Experimentally, BAs (F-43m) has a = 4.777 Å (cubic, 298 K). r²SCAN0 gives cubic boron monoarsenide in F-43m a unit cell dimension a of 4.760 Å.